{"formula": "trigonal Yb₂O₂S", "sg": "#164", "case": "at 3 GPa", "xc": "PBEsol", "remark": "doubtful", "effective mass of electrons [m0]": 0.63}
{"formula": "monoclinic MnCrSi₂", "sg": "#4", "xc": "r2SCAN", "N(E) within ~0.2 eV of EF [states/eV per atom]": 0.268, "spin polarization near the Fermi level [%]": -47.98, "maximum site-projected spin moment [μB]": 1.899}
{"formula": "NaRb2Ag3BiSb", "sg": "R3m", "xc": "PBEsol", "remark": "without LO-TO splitting", "maximum zone-center phonon frequency (no LO-TO splitting) [cm^-1]": 191}
{"formula": "Ta2VO6", "sg": "P42/mnm", "case": "+3% biaxial strain in the (001) plane", "xc": "r2SCANh", "remark": "not the ground state", "energy at which optical absorption first reaches 10 per micrometre [eV]": 1.911, "R(589 nm) [%]": 23.89, "optical constant n at 589 nm": 2.732, "extinction coefficient k at 589 nm": 0.656, "optical constant n at 193 nm": 2.383, "extinction coefficient k at 193 nm": 1.181}